Crystal  Space group  Theory  Volume correction ΔV/V from AFQMC [%]
OSr2Te  P4/nmm  AFQMC on the volume (against r²SCAN)  -1.0
orthorhombic potassium perchlorate  -  AFQMC on the volume (against r²SCAN)  -2.9